DFT results

HgHf2Ti (P4/mmm, No. 123) by DFT (r2SCAN) → volume 20 Å³/atom
In2Al2NP3 (Pmm2, No. 25), -3% strain applied along the [010] axis by hybrid DFT (HSE06) → computed bandgap energy 0.8 eV
Cd2HgS2Te (Imm2, No. 44), ε_biax = +3% in the (010) plane, all other strains zero by hybrid DFT (HSE06) (remark: without LO-TO splitting) → maximum zone-center phonon frequency (no LO-TO splitting) 250 cm-1
Ta3V3Se4 (Amm2, No. 38) by r2SCAN+rVV10 → ΔEf -0.6 eV/atom
Si2Se3S (C2, No. 5) by DFT (PBEsol) → direction-averaged hole mass mh (harmonic mean) 0.889 mₑ, GH 16.21 GPa, E_VRH 39.56 GPa, largest normal-mode wavenumber at the simulation cell's Brillouin-zone center 498.4 cm-1, alloy formation enthalpy from the I-42d parent compounds SiS2 and SiSe2 4.594 meV per atom, Poisson's ratio (Voigt–Reuss–Hill average) 0.220
FeIr2Rh (I-4m2), at 4 GPa by hybrid DFT (HSE06) → total magnetic moment per atom 1.0 μB/atom
CsHF (C2/m, No. 12), +0.75% strain applied along the [100] axis by PET-OMAD-S (machine-learned potential) → volume 23 Å³/atom
Au3In (I4/mmm) by DFT (PBEsol) → average DOS within approximately ±0.2 eV of the Fermi level 0.306 states/eV per atom